Simulation summary

We ran r²SCAN on orthorhombic magnesium diselenite in Pbcn and found that its electron Frohlich coupling is 3.13, its electron polaron binding is 197 meV, its electron polaron mass is 2.5 m_e, its hole Frohlich coupling is 3.38, its hole polaron binding is 215 meV and its hole polaron mass is 3.4 m_e.